Compound; Space group; System; Theory; Remark; Result
ZrGeO4; Cmmm; +1% strain applied along the [100] axis; rigid-ion Morse (force field); -; "E_strain 1.205 meV per atom; stress along the uniaxial loading direction (positive for tension) 3.472 GPa"
NiAl; C2/m; (010) plane strained biaxially by -2%; EAM (force field); -; "E_strain 9.546 meV per atom; avg. in-plane stress (+ = tension) -6.282 GPa"
Sc2TaVO8; I-4; -3% equibiaxial strain in (001), other strain components zero; r2SCAN; doubtful; E_strain 31.62 meV per atom
ScInO3; R32; -0.5% strain applied along the [1-100] axis; SevenNet-l3i5 (machine-learned potential); -; "E_strain 0.175 meV per atom; stress along the uniaxial loading direction (positive for tension) -0.885 GPa"